## NbAlMgSrO6 [F-43m]
GW (G0W0 from HSE06) results
theoretical energy band gap: 4.02 eV

## A15 BiNb3
PET-OMAD-S (machine-learned potential) results
remark: without LO-TO splitting
maximum zone-center phonon frequency (no LO-TO splitting): 212 1/cm

## Mo3Ta2Nb [Cmm2]
r2SCAN results
density of electronic states g(E) within roughly 0.2 eV on either side of the Fermi level: 0.725 states/eV per atom
free-carrier plasma energy averaged over all directions: 6.955 eV
direction-averaged ρλ: 7.106 10⁻¹⁶ Ω m²

## SbAs3N4O4 [P1]
r2SCAN+D4 results
electron effective mass: 0.52 mₑ

## MgSiO3 post-perovskite [Cmcm], +1% [010] uniaxial strain
HSE06+BSE results
E_B of the lowest-lying direct exciton: 0.480 eV
lowest bright exciton energy: 6.446 eV
n at 589 nm including e–h interaction: 1.810
experiment: unstrained MgSiO3 (clinoenstatite, P21/c): refractive index 1.654 (at 589 nm)

## ZnCdMg2Te4 [Pmm2], [010]–[100] shear strain: +2.25%
r2SCAN results
static dielectric constant: 8.9

## Cd4S3Te [P3m1]
r2SCAN results
formation energy: -0.72 eV per atom

## ZnCd3C4N8 [R-3m]
AM05 results
electron effective mass: 0.71 mₑ